Task: estimate the ωB97M-V//PBE0-D3(BJ) result for gaseous [V(iPr)4]2 (remark: spin-contaminated; a ground state's spin is unsure).
Answer: S–T gap (positive when the singlet is lower) 0.0 kJ mol⁻¹

Q: What does PBEsol + Boltzmann transport with a constant mean free path give for Ni2Lu Laves phase (space group Fd-3m) (r2SCAN-relaxed structure) (remark: the same calculation in r2SCAN missed its lab check)?
A: The apparent carrier concentration from the magnitude of the mean Hall coefficient at 295 K is 5.91 ×10²² cm⁻³ and the carrier Hall mobility normalised to a mean free path of 1 nm at 295 K is 0.672 cm²/Vs.

Task: estimate the rev-vdW-DF2 result for one rhenium atom on free-standing monolayer 1H-TaS2 with one tantalum vacancy (at its most stable site).
Answer: perpendicular distance from the mid-plane of the sheet 0.00 Å, Bader charge of Re 0.84 e, Hirshfeld-partitioned spin magnetization on Re 0.00 μB, net magnetic moment (spin) 0 μB, minimum Re–S separation 2.43 Å and minimum Re–Ta separation 3.23 Å

Task: estimate the RPBE result for Sc substituting for Al at the coincidence interface of Al3Sc(111) with N-terminated WC-type TaN(0001) (one antisite atom per 0.87 nm², 1:4 coincidence of surface cells, 0° rotation, TaN strained by -1.6% and -1.6%) (remark: the same calculation in r2SCAN missed its lab check; an idealized interface, with no sites tried inside the TaN; the conductor would break within itself first; the fracture surfaces are metastable).
Answer: Rice–Wang change in the work of separation per antisite atom on the TaN fracture surface (negative if embrittling) -2.25 eV

Q: What does rev-vdW-DF2 give for C2H6 on Al-terminated gamma-TiAl(110)?
A: The vibrational zero-point energy change accompanying adsorption is 0.01 eV, the Bader net charge Q_ads is -0.05 e, the Δφ on adsorption at 1.37 nm² per adsorbate is -0.04 eV and the wavenumber of the stiffest harmonic adsorbate mode is 3007 cm-1.

Task: estimate the PBEsol ΔSCF on r2SCAN+rVV10 geometries result for an F atom (in F3Si; bonded to Si; one of 2 alike) of reacted SiF4 (split into F3Si (on Al, F and O) and F (on Al)) on a-Al2O3 (7.2 F/nm²) (adsorbed at a surface density of 0.90 × 10¹⁴ per cm²) (remark: not checked against measurements; one small patch, and a learned potential made the glass; the surface is metastable, as it has a lower form; other products may be lower).
Answer: F 1s core-level shift with respect to Si-bound F in gaseous SiF4 -1.16 eV

Task: estimate the RPBE//r2SCAN+rVV10 result for the reaction Cu* + Cl* + H2(g) → CuH* + HCl(g) at a top Cu atom (originally bonded to 4 Cl) on CuCl2 (001) surface (1.67 nm² surface cell) (remark: not checked against measurements; a lower magnetic state may exist; a state may be metastable; its electronic state is in doubt).
Answer: ΔE of ligand uptake 0.09 eV

Task: estimate the harmonic transition-state theory on RPBE//rev-vdW-DF2 result for the reaction H2* → 2 H* on Ru(0001) precovered with 2.5 (Cp) per nm² (1.59 nm² cell).
Answer: log10 of the reverse rate coefficient in s⁻¹ per surface site at 300 °C, for unit coverages of the reacting species 5.8 and log10(s_r) at 300 °C, with s_r the reactive sticking coefficient without blocking by the layer -0.3

Task: estimate the DD-RSH-CAM result for sodium on the gallium site (NaGa) in α-GaN.
Answer: maximum stable charge state, q_max 1 e and minimum stable charge state -2 e

Task: estimate the PBE0-D3(BJ)//ωB97X-D3(BJ) result for the gas-phase dissociative ionization e⁻ + TMDSO → CH3SiH(O)CH3⁺ (rearranged) + SiHMe2 + 2 e⁻ (parent molecule: 1,1,3,3-tetramethyldisiloxane) (remark: not checked against measurements).
Answer: 0 K thermochemical threshold energy 10.66 eV

Task: estimate the rev-vdW-DF2 result for the reaction CHCHCHCHC* → CHCHCH* + CHC* on Si-terminated PtSi(011) (axes b < a < c) (remark: this method missed its lab check; the surface itself rearranges).
Answer: activation energy from the adsorbed reactant 1.64 eV

Q: What does HSE06 on r2SCAN geometries give for an In atom (bonded to 5 O at 2.06 to 2.47 Å) in amorphous indium gallium zinc oxide with an atomic ratio of In:Ga:Zn = 2:1:1 (no defects, quench #1) (remark: such values missed their lab check, which had only other elements; a learned potential made the glass)?
A: The quadrupole coupling constant C_Q of ¹¹⁵In is 298 MHz.